Calculated properties

ωB97M-V//ωB97X-D3(BJ) run on gas-phase dissociative ionization e⁻ + AsCl2(hmds) → AsCl(hmds) + Cl⁺ + 2 e⁻, hmds: bis(trimethylsilyl)amido (remark: not checked against measurements) finished: thermochemical threshold Eth(0 K) = 16.21 eV
RPBE on rescaled r2SCAN geometries (VASP) run on cubic gold (space group Fm-3m), C in an interstitial site at the coherent twin boundary with (111) twin plane, most favorable bulk site taken as the zero of energy (remark: not checked against measurements) finished: site energy ΔE for 4-fold Au coordination, 1.8 Å from the central plane of the planar defect = -0.069 eV
DFT-PBEsol run on polar orthorhombic Pca21 phase of HfO2 in which yttrium replaces 12.5% of the cations, filling consecutive cation planes normal to c one at a time, and 3.12% of the oxygen atoms are removed for charge balance, Hf28Y4O62 cell at zero stress, coherent polarization reversal via the tetragonal structure (remark: the same calculation in r2SCAN+rVV10 missed its lab check; a more distorted form of the stress-free polar phase is lower; real films switch at far lower fields) finished: forward intrinsic coercive field (maximum-slope estimate from the switching path) = 10.2 MV/cm, Ec (intrinsic, max. path slope, backward) = 6.4 MV/cm
binary-encounter-Bethe (BEB) theory on G0W0 levels//ωB97X-D3(BJ) run on gaseous GaF2(NH2), name: amidodifluorogallium (remark: not checked against measurements) finished: total electron-impact ionization cross section at 12 eV = 0.0829 Å², total electron-impact ionization cross section at 15 eV = 0.402 Å², total electron-impact ionization cross section at 20 eV = 1.73 Å², total electron-impact ionization cross section at 30 eV = 3.98 Å², total electron-impact ionization cross section at 50 eV = 6.38 Å², total electron-impact ionization cross section at 70 eV = 7.31 Å²
hybrid DFT (HSE06) run on silicon vacancy with 4 added hydrogen atoms near the interface of Si3N4 on silicon(001), 1.2 Å from interface 1 on the Si side (remark: one site in one model; this method missed its lab check) finished: isotropic HFCC (29Si) of the atom with the largest spin population, charge state +1 = -145.8 MHz
hybrid DFT (HSE06) run on baddeleyite-type hafnium oxide, C–La defect pair (C(O)–La(Hf)), charge -2, spin 1/2, on the O site with 4 Hf at a mean 2.20 Å, about C1 symmetry, nucleus: Hf with 6 O at 2.05 to 2.34 Å and 1 C at 2.15 Å, 2.15 Å from the atom with the most spin (remark: the isotropic part lacks core polarization) finished: isotropic hyperfine coupling constant of ¹⁷⁷Hf = -16.8 MHz, axial part (A∥ − A_iso)/2 of the ¹⁷⁷Hf hyperfine tensor = 1.93 MHz
PBE0-D3(BJ) on r2SCAN+rVV10 geometries run on amorphous Ga2O3, reaction Ga-O + HBr → Ga-Br + H-O of one molecule with one Ga-O bond, at one 1.84 Å bond picked as typical, with the attacked Ga bonded to 4 O, and the leaving O to 3 Ga at angles of 114° and 114° to the bond (remark: a learned potential made the glass; the molecule falls apart with no barrier; the attacked bond doesn't fully break) finished: calculated HOMO–LUMO gap of the product cell at Γ = 3.94 eV
DFT-PBEsol run on α-cristobalite SiO2(101) with a single-silanol density of 4.9 nm⁻², band of the symmetric C-H stretch of CH3 bonded to Al (4 modes per cell) at the reacting site after the step O-SiMe3* + Al2Me6 → O-Al2Me5* + SiMe4 (earlier: SiMe3(NMe2) binds at O-H and loses NMe2 as HNMe2), cell area 1.6 nm² (remark: the product may have lower forms) finished: mean bond distance of the stretching bonds = 1.107 Å